| formula | symmetry | system | method | D(E) averaged from about 0.4 eV below to about 0.4 eV above EF [states/eV per atom] |
|---|---|---|---|---|
| V6PtAl | Pm-3 | neutral C interstitial, 32-atom cell | DFT-r2SCAN | 1.015 |
| HfTa2WSi2 | Fmm2 | Ge substituting for Si, 1 in 12 | r2SCAN+SOC | 0.525 |
| La5Ge2Te | Fmmm | v(Ge)^0 (site 1 of 2), 32-atom cell | TM | 1.201 |
| Hf3Nb4C2N5 | P1 | - | r2SCAN+rVV10 | 0.325 |